Computed values

clean titanium (0001) surface, ordered monolayer of the amine C6H7N (R-NH2 → RNH2*, R = phenyl), molecules packed at 4.49 per nm², 2 to a cell
functional: rev-vdW-DF2
remark: this kind of calculation missed its lab check; r2SCAN+rVV10's magnetism here may be an artefact; not every molecule is bonded to the surface; a ring has leant over, and binds through its carbons; without spin, though the layer may be magnetic
monolayer thickness (top atom of the uncoated surface to top atom of the molecules, excluding H): 4.4 Å

bare tetragonal SrTiO3(001), TiO2-ended, ordered monolayer of the alcohol C12H26O (R-OH → RO* + H*, R = dodecyl, H* on a surface anion), 3.3 molecules per nm², 1 per cell
functional: rev-vdW-DF2
remark: this kind of calculation missed its lab check
monolayer thickness (top atom of the uncoated surface to top atom of the molecules, excluding H): 10.5 Å